YInAl6O12 (space group P1, No. 1) was studied in MACE-MPA-0 (machine-learned potential), where its formation enthalpy equals -2.97 eV per atom.
Within DFT-PBEsol, a (110) film of LaSe (about 8 Å thick, with Pb for the outermost La) is found to have a workfunction of 3.67 eV.